DFT (PBEsol) gives Si diffusion along the Σ7 (321)[-111] symmetric tilt grain boundary in bcc Mo (remark: the same calculation in r2SCAN missed its lab check) a ΔE_seg (reference: most stable solute site in bulk Mo, negative = segregation favored) of -0.92 eV.